Computed values

BEEF-vdW on rev-vdW-DF2 geometries run on clean GaN(101̄0) surface, ordered monolayer of the carboxylic acid C13H23F3O2 (R-COOH → RCOO* + H*, R = 12,12,12-trifluorododecyl, H* on a surface anion), areal density 3.04 nm⁻², 1-molecule supercell (remark: not checked against measurements) finished: energy change per molecule on reaction of the gas with the uncoated surface (negative if energy is released) = -4.01 eV
rev-vdW-DF2 run on Si(111), with one OH on each top Si atom, ordered monolayer of the aminosilane C8H21NSi (O-H* + R-SiMe2(NMe2) → O-SiMe2R* + HNMe2, R = butyl), 2.23 molecules per nm², 2 per cell (remark: not checked against measurements) finished: energy change per molecule on reaction of the gas with the uncoated surface (negative if energy is released) = -1.05 eV, reaction energy per unit area relative to the uncoated surface and gas-phase molecules (negative = favorable) = -2.3 eV/nm²